DFT results

Ni2MnGa (space group Fm-3m) was studied in LAK, where its spin moment of Ni equals 0.91 μB and its spin moment of Mn equals 3.86 μB. Experiment gives Ni2MnGa (Fm-3m) an ordered moment of 0.24 μB (L2_1, for Ni, extrapolated to 0 K, polarised neutron scattering) and an ordered moment of 3.05 μB (for Mn, 220 K, powder neutron diffraction).